DFT results

According to rSCAN, RhGa (space group P213) (-2% biaxial strain in the (001) plane) has a calculated E_gap of 0.00 eV.
At the optB88-vdW level, SnPt3S8 (space group C2/m) shows a calculated E_gap of 0.70 eV.
At the GGA-PBEsol level, Ta6CrMo5 (space group Immm) (-1.5% biaxial strain in the (010) plane) shows a density of states within about 0.4 eV of the Fermi energy of 0.755 states/eV per atom, an E(ε) − E(0) of 9.642 meV/atom and an average in-plane stress (σxx + σyy)/2 (tensile > 0) of -6.692 GPa.
According to r²SCAN+D3(BJ), C18H12CuS12 (space group P-1) (+1.5% biaxial strain in the (010) plane, other dimensions held) has an avg. NN distance rNN of 1.374 angstrom, a shortest S–neighbor distance in the first coordination shell of 1.709 angstrom and a d_max from S to its first coordination shell of 1.744 angstrom.